First-principles data

r2SCAN meta-GGA predicts that Hf4C2BiSe in P-6m2 has a width of hyperbolic range of 0.00 eV and a mean interband ε2 from 800 to 2500 nm of 30. HSE06 hybrid DFT predicts that PbCdMnF<sub>6</sub> in #163 has a calculated band gap of 3.9 eV. r2SCAN meta-GGA gives MgZr2Cu2 in P4/mbm an interband ε2 (0.5 eV) of 63, an interband ε2 (0.75 eV) of 47, an interband ε2 (1 eV) of 41, an interband ε2 (1.25 eV) of 30, an interband ε2 (1.5 eV) of 24 and an interband ε2 (2 eV) of 19. r2SCAN meta-GGA predicts that V<sub>6</sub>CrFe<sub>2</sub> in #164 has a states at the Fermi level of 0.80 per eV per atom. r²SCAN+rVV10 predicts that the 119Sn Mössbauer spectrum of C<sub>8</sub>H<sub>22</sub>I<sub>6</sub>N<sub>2</sub>Sn<sub>2</sub> in #15 has an isomer shift against CaSnO3 or SnO2 (Sn) of 3.83 mm/s, a quadrupole splitting (Sn) of 0.64 mm/s, a field gradient Vzz (Sn) of -7.64 ×10²¹ V/m² and a field gradient's asymmetry (Sn) of 0.19. HSE06 hybrid DFT predicts that Zn<sub>3</sub>Ga<sub>2</sub>Se<sub>6</sub> in #146 has a calculated least direct gap of 2.23 eV and a calculated band gap with spin-orbit coupling of 2.14 eV. HSE06 hybrid DFT predicts that RbSiSe<sub>3</sub> in #2 has a calculated band gap of 2.4 eV. r2SCAN meta-GGA predicts that Y2Pt3AuSi4 in P-4m2 has a volume of 17 Å³ per atom. r2SCAN meta-GGA gives Li4(OH)3I in P21/m a volume of 13 Å³ per atom. r2SCAN meta-GGA predicts that Ba2Pt4Ga3Al in P-4m2 has a reflectance (450 nm) of 49 %, a reflectance (550 nm) of 58 %, a reflectance (633 nm) of 66 % and a reflectance (650 nm) of 65 %. r2SCAN meta-GGA predicts that Ni<sub>5</sub>SnP in #123 has a reflectance (450 nm) of 49 %, a reflectance (550 nm) of 56 %, a reflectance (633 nm) of 60 % and a reflectance (650 nm) of 61 %. GW (G0W0@r²SCAN) predicts that Mg<sub>2</sub>CdZnO<sub>4</sub> in #121 has a calculated band gap of 3.6 eV.